DFT results

## Al2AsPSe8 (P1, no. 1), in the unit cell of Sc2AsPSe8
rVV10 results
remark: without LO-TO splitting
highest zone-center phonon: 389 cm⁻¹

## FeB-type HfSi (Pnma, no. 62)
PBEsol results
remark: without LO-TO splitting
highest zone-center phonon: 412 cm⁻¹

## In2Ga3P5 (R3m)
PET-OMAD-S (machine-learned potential) results
remark: without LO-TO splitting
highest zone-center phonon: 365 cm⁻¹

## NaCuInGaTe4 (I-4, no. 82)
PBEsol results
remark: without LO-TO splitting
highest zone-center phonon: 201 cm⁻¹

## LaYFe2Ge2Si4 (Amm2), on the lattice of LaYRu2Ge2Si4
r2SCAN results
remark: without LO-TO splitting
highest zone-center phonon: 375 cm⁻¹

## CoCu8 (I4/mmm)
r2SCAN results
remark: without LO-TO splitting
highest zone-center phonon: 241 cm⁻¹

## Al4TeSeS2 (R3m, no. 160)
PET-MAD-S 1.6+D3(BJ) (machine-learned potential) results
remark: without LO-TO splitting
highest zone-center phonon: 456 cm⁻¹

## La2Pd2PBiO2 (P4mm, no. 99)
r2SCAN results
remark: without LO-TO splitting
highest zone-center phonon: 383 cm⁻¹

## ordered Cd0.75Hg0.25Te (R3m, no. 160)
LDA results
remark: without LO-TO splitting
highest zone-center phonon: 164 cm⁻¹

## Na2TlNbO4 (I-42m, no. 121), (001) biaxial strain, ε = -2%
GAM results
remark: without LO-TO splitting
highest zone-center phonon: 771 cm⁻¹

## Li2BeZnSb2 (P-4m2, no. 115)
SOGGA results
remark: without LO-TO splitting
highest zone-center phonon: 420 cm⁻¹

## HfV2Rh9 (P-3m1, no. 164), (0001) biaxial strain, ε = +0.8%
r2SCAN results
remark: without LO-TO splitting
highest zone-center phonon: 260 cm⁻¹

## NbCuZn2 (P4/mmm, no. 123)
HSE06 results
remark: without LO-TO splitting
highest zone-center phonon: 222 cm⁻¹

## NaICl2 (C2/c, no. 15), (001) biaxial strain, ε = +1%
MACE-MPA-0 (machine-learned potential) results
remark: without LO-TO splitting
highest zone-center phonon: 274 cm⁻¹

## ordered KBr0.5Cl0.5 (Cmmm, no. 65)
PBEsol results
remark: without LO-TO splitting
highest zone-center phonon: 158 cm⁻¹

## V2CSn MAX phase
HSE06 results
remark: without LO-TO splitting
highest zone-center phonon: 696 cm⁻¹

## ordered W0.5Mo0.5Pt2 (P4/mmm, no. 123), uniaxially strained by +1.6% along [001]
HSE06 results
remark: without LO-TO splitting
highest zone-center phonon: 240 cm⁻¹

## VSi2 (Cmcm, no. 63), in the unit cell of TiSi2
HSEsol results
remark: without LO-TO splitting
highest zone-center phonon: 415 cm⁻¹

## MgLaCu2Al (I-4m2, no. 119)
PBEsol results
remark: without LO-TO splitting
highest zone-center phonon: 295 cm⁻¹

## WIn2PO8 (Cmmm, no. 65)
r2SCAN results
remark: without LO-TO splitting
highest zone-center phonon: 863 cm⁻¹

## Ti4GaPb (P-6m2, no. 187)
r2SCAN results
remark: without LO-TO splitting
highest zone-center phonon: 300 cm⁻¹

## Al4TiSnO10 (Amm2, no. 38)
HSE06 results
remark: without LO-TO splitting
highest zone-center phonon: 892 cm⁻¹

## NaSrP (P4/nmm, no. 129)
PET-OMat-S (machine-learned potential) results
remark: without LO-TO splitting
highest zone-center phonon: 260 cm⁻¹

## In2Ga3P2As3 (Imm2, no. 44), (001) biaxial strain, ε = +2%
PET-MAD-S 1.6 (machine-learned potential) results
remark: without LO-TO splitting
highest zone-center phonon: 336 cm⁻¹